At the DFT-r2SCAN level, La9B3C6I5 [Pmmn] shows a shear modulus of elasticity of 26 GPa and a Young's modulus E of 67 GPa.
At the r2SCAN+U+rVV10 level, the (102) surface of Lu2Cu2O5 [Pna21] (remark: may be polar) shows a surface energy σ of 1.53 J m-2.
At the DFT-r2SCAN level, the (0001) facet of ZrHf₃AsN₄Te [P3m1, no. 156] shows a surface energy σ of 0.47 J m-2.
According to DFT-r2SCAN, TaRuO₄ [P4̄2₁m, no. 113] has a maximum local magnetic moment of 0.47 μB, a magnetic polarization J of 0.00 T and an energy by which FM order is favored over the best competing order of -11.5 meV per magnetic atom.
At the DFT-HSE06 level, ordered Hg₀.₅Cd₀.₂₅Zn₀.₂₅Se [I4̄2m, no. 121] shows a calculated direct band gap of 0.73 eV, a calculated E_g^SOC of 0.61 eV, a D_calc of 6.73 g cm⁻³ and an energy relative to competing phases of 8 meV atom⁻¹.
At the a search for surface states (r2SCAN+rVV10) level, BeZnMg₂Te₄ [Pc, no. 7] (remark: may differ on a face or cut of like energy) shows a calculated energy depth to which empty surface states extend into the bandgap of 0.21 eV, a calculated energy by which filled surface states extend into the bandgap of 0.00 eV and a calculated total in-gap energy width of surface states of 0.21 eV.
At the DFT-r2SCAN level, Cd₃(CO₃)(SeO₃)(OH)₂ [Pnma, no. 62] shows a heat of formation of -1.27 eV atom⁻¹.
At the DFT-r2SCAN level, FeSn4 [P4/mmm] shows a formation energy of the most stable exchange antisite pair of 2.60 eV.
According to DFT-HSE06, Mo₆CuLi₁₁O₂₄ [P1, no. 1] has a calculated band-gap energy of 3.59 eV.
According to DFT-r2SCAN, Li4RhH4F [I4/m] has a D_calc of 2.49 g cm⁻³ and an E_coh of 3.04 eV atom⁻¹.
According to DFT-r2SCAN, Pt₄B [P3̄m1, no. 164] (remark: the magnetic order is undecided) has a maximum local magnetic moment of 0.40 μB, a magnetic polarization J of 0.10 T, a modulus of the electron spin polarization P(E_F) of 10 % and an energy by which FM order is favored over the best competing order of 0.0 meV per magnetic atom.
In the lab, ZnGeAs2 (I-42d) shows a band gap of 1.15 eV (chalcopyrite, 300 K). At the DFT-HSE06 level, chalcopyrite ZnGeAs2 [I-42d] shows a calculated band-gap energy of 1.12 eV.
At the r2SCAN+rVV10 for the defects, against the other code's G0W0 band edges level, Cu₂BiSbS₄ [Pmn2₁, no. 31] shows a p-type doping limit above the G0W0 VBM of -0.23 eV and a depth of the n-type pinning level below the G₀W₀ quasiparticle CBM of 0.34 eV.
At the RPBE level, the (001) facet of Rh₃TlO₆ [Cmcm, no. 63] (remark: relaxed again to a volume 10% larger than its try's) shows a ΔE_ads(NH₃) at the RPBE level of -0.32 eV.
At the r2SCAN+rVV10 level, tin arsenide [P6₃/mmc, no. 194] shows a D_calc of 5.49 g cm⁻³, an E_coh of 3.32 eV atom⁻¹ and a total density of states (TDOS) at E_F of 0.046 per eV per atom.
According to DFT-r2SCAN, FeMoAs₂ [P2₁/m, no. 11] (NM calculation) has a volume of 14.9 Å^3/atom.